A Li substitutional on Zn (Li$_\text{Zn}$) in Sn$_2$Zn$_2$Rb$_3$Cs (Pm) (1 in 8) was studied in r2SCAN meta-GGA, where its lattice parameter a equals 6.899 angstrom, its lattice constant b equals 6.789 angstrom, its cell length c equals 7.384 angstrom, its ⟨d$_{NN}$⟩ (dopant site, 2-fold coordination) equals 2.713 angstrom and its atomic volume change ΔΩ/Ω$_0$ equals 0.686 %. Within r2SCAN meta-GGA, AlB2-type MnB$_2$ is found to have a lattice parameter a of 3.008 angstrom and a cell length c of 3.027 angstrom. When MnB2 (P6/mmm) is measured, a = 3.009, c = 3.037 Å (hexagonal). PtNiAuGa (P4mm) was studied in r2SCAN meta-GGA, where its lattice parameter a equals 2.878 angstrom, its cell length c equals 6.851 angstrom, its density equals 15.23 g/cc, its mean nearest-neighbour distance equals 2.550 angstrom and its mean Ni–neighbor distance (13 nearest neighbors) equals 2.698 angstrom. CeS$_2$ (Fm$\bar{3}$m) was studied in r2SCAN meta-GGA, where its lattice parameter a equals 6.551 angstrom, its density equals 4.824 g/cc, its mean nearest-neighbour distance equals 2.837 angstrom and its mean Ce–neighbor distance (8 nearest neighbors) equals 2.837 angstrom. Experiment gives CeS2 (cubic) a density of 5.07 g/cm³.